Calculated properties

Cs$_{2}$InCl$_{5}$ (space group I4mm, no. 107) | r2SCAN | cell length a: 7.715 Å | lattice parameter c: 9.784 Å
Nb$_{2}$CN (space group P$\bar{6}$m2, no. 187) | r2SCAN | cell length a: 3.037 Å | lattice parameter c: 10.95 Å | density: 8.047 g/cm³ | average nearest-neighbour interatomic distance: 2.196 Å | min. internuclear distance: 2.178 Å
Tl$_{4}$InI$_{5}$ (space group Immm, no. 71) | HSE06 | cell length a: 5.017 Å | lattice parameter b: 7.094 Å | lattice parameter c: 25.08 Å | density: 5.830 g/cm³ | average nearest-neighbour interatomic distance: 3.540 Å | min. internuclear distance: 3.526 Å
Mg$_{3}$InAlO$_{6}$ (space group R3m, no. 160) | r2SCAN | cell length a: 3.279 Å | lattice parameter c: 40.39 Å
MgZr$_{2}$In (space group P4/mmm, no. 123), Zn substituting for In (Zn$_{In}$), 1-in-8 replacement | r2SCAN | cell length a: 4.419 Å | lattice parameter c: 4.424 Å | mean dopant-site bond length (CN = 12): 3.084 Å | per-atom volume change ΔV/V$_{0}$: -1.075 %
Ta2O5 (space group Cmmm), F substituting for O (site 2 of 3), 10% F | PBEsol | cell length a: 3.849 Å | lattice parameter b: 12.98 Å | lattice parameter c: 3.901 Å | mean dopant-site bond length (CN = 2): 1.951 Å | per-atom volume change ΔV/V$_{0}$: 0.870 %
TiNb$_{2}$Ru$_{4}$Al (space group R$\bar{3}$m, no. 166), Pb substituting for Al (Pb$_{Al}$), 1-in-4 replacement | r2SCAN | cell length a: 4.394 Å | lattice parameter c: 21.64 Å | mean dopant-site bond length (CN = 8): 2.765 Å | per-atom volume change ΔV/V$_{0}$: 1.745 %
ThIrAl (space group P31m) | r2SCAN | cell length a: 7.186 Å | lattice parameter c: 4.157 Å
Ni$_{9}$Al$_{2}$Si (space group P4/mmm, no. 123) | r2SCAN | cell length a: 3.504 Å | lattice parameter c: 10.51 Å | density: 7.855 g/cm³ | average nearest-neighbour interatomic distance: 2.455 Å | mean Si–neighbor distance (12 nearest neighbors): 2.448 Å
AuIn2 (space group Fm-3m), Ag substituting for In, 3.12% Ag | r2SCAN | cell length a: 6.562 Å | mean dopant-site bond length (CN = 4): 2.915 Å | per-atom volume change ΔV/V$_{0}$: -0.137 %
zinc-blende HgTe, As substituting for Te (As$_{Te}$), with 12.5% arsenic | r2SCAN | cell length a: 6.498 Å | mean dopant-site bond length (CN = 4): 2.579 Å | per-atom volume change ΔV/V$_{0}$: -3.379 %
Ba$_{3}$MgO (space group Pm$\bar{3}$m, no. 221), Sn substituting for Mg (Sn$_{Mg}$), 1-in-8 replacement | r2SCAN | cell length a: 5.578 Å | mean dopant-site bond length (CN = 12): 3.868 Å | per-atom volume change ΔV/V$_{0}$: -0.601 %
Pt$_{4}$Pd$_{7}$Ni (space group P$\bar{3}$m1, no. 164), Co substituting for Pd (Co$_{Pd}$) (site 3 of 4), with 3.57% cobalt | PBEsol | cell length a: 2.727 Å | lattice parameter c: 26.71 Å | mean dopant-site bond length (CN = 12): 2.656 Å | per-atom volume change ΔV/V$_{0}$: -0.524 %
CsIO3 (space group Pmn21), N substituting for O (5-fold site), 1 in 18 | HSE06 | cell length a: 6.734 Å | lattice parameter b: 4.714 Å | lattice parameter c: 6.763 Å | mean nearest-neighbor distance d$_{NN}$ of the dopant site: 1.902 Å | per-atom volume change ΔV/V$_{0}$: 0.897 %
Fr$_{2}$NaInF$_{6}$ (space group Fm$\bar{3}$m, no. 225) | HSE06 | cell length a: 9.093 Å | density: 6.165 g/cm³ | average nearest-neighbour interatomic distance: 2.357 Å | min. internuclear distance: 2.098 Å
alpha-Ta2C (space group P-3m1), Ga substituting for Ta, 16.7% Ga | r2SCAN | cell length a: 3.096 Å | lattice parameter c: 4.943 Å | mean dopant-site bond length (CN = 3): 2.386 Å | per-atom volume change ΔV/V$_{0}$: -0.951 %